Calculated properties

[LDA] ScGaAl (Pnma) (remark: doubtful: it includes the strain energy of another functional's geometry): formation energy per atom = -0.57 eV/atom
[HSE06] GeSi7 (Pmn2_1): calculated maximum gap around the Fermi energy = 1.109 eV, calculated energy of the lowest unoccupied state relative to the highest occupied state = 1.109 eV
[r2SCAN] YbAu2(110) surface (I4/mmm), thickness t = 7.8 Å: work function Φ = 3.48 eV
[r2SCAN+rVV10] Sc3Ir2Co (Cmmm), (010) surface, 6.7 Å film (remark: doubtful: it includes the strain energy of another functional's geometry): E_surf = 2.24 J m⁻²
[r2SCAN+SOC] ilmenite-type MgGeO3 (R-3), Ru substituting for Ge, 25% Ru: net spin magnetization integrated over the cell = 1.993 μ_B, largest local magnetic moment (spin contribution) = 1.550 μ_B, max. abs. orbital moment on a single atom = 0.023 μ_B
[r2SCAN+SOC] Ti2PtAl3(010) surface (Cmmm), thickness t = 12.0 Å (remark: doubtful: it includes the strain energy of another functional's geometry): E_surf = 1.97 J m⁻²
[r2SCAN+SOC] OsSi (Pm-3m): electronic density of states near the Fermi level (within about 0.4 eV) = 0.126 states/eV per atom
[r2SCAN] K2CuNbSe4 (Fddd), (010) surface, 13.4 Å film: E_surf = 0.23 J m⁻²